DFT results

crystal; system; functional; remark; transition-state energy referenced to the reactants at infinite separation [eV]; reaction barrier from the adsorbed state [eV]
methylated a-SiO2 (SiOCH model) with 2.8 Si-CH3 and 1.4 OH per nm²; "reaction [C4H10O3Si]H* + Ru(EtCp)2 → [C4H10O3Si]Ru(EtCp)* + EtCpH (Ru(EtCp)2 = bis(ethylcyclopentadienyl)ruthenium) at a full inhibitor layer of butyltrihydroxysilane (bound by Si(nBu)(OH)3 → SiC4H11O3* + H*; 2.8 per nm²), less one molecule per cell,, in-plane cell area 1.45 nm²"; rev-vdW-DF2//r2SCAN+rVV10; "not checked against measurements; an unconfirmed saddle; one patch of a glass that a learned potential made; the slab may have a lower form"; 1.02; 1.83